r2SCAN gives Cu2HfSSe2 in C2/m a CBM effective mass of 0.92 mₑ.
HSE06 predicts that Cs2MgPbP2 in P-4m2 has a computed band-gap energy of 0.0 eV.
EAM (force field) predicts that Co5Pt4Ni4 in I4/m (remark: without LO-TO splitting) has a maximum zone-center phonon frequency (no LO-TO splitting) of 265 cm⁻¹.
r2SCAN+SOC gives the Ag-Cu-Al compound Ag4Cu3Al in R3m (remark: doubtful: it includes the strain energy of another functional's geometry) a formation energy per atom of 0.1 eV per atom.
r2SCAN predicts that the (11-20) surface plane of Ti-Ir-Rh-Al compound TiIr2RhAl4 in R-3m (6.4 Å thick film) (remark: not the ground state) has a surface formation energy of 1.8 J/m2.
HISS predicts that the Cu-Au-Sn compound Cu4AuSn in C2 (remark: doubtful) has an alloy formation enthalpy from the R32 parent compounds Au5Sn and Cu5Sn of -36.59 meV per atom.
HSE06 gives the (100) surface plane of Ni-Sn compound Ni3Sn in I4/mmm (7.5 Å thick film) a workfunction of 4.6 eV.
r2SCAN+D3(BJ)-ATM gives calcium thiosilicate (Ca2SiS4) in Fddd a volume of 24 Å^3/atom.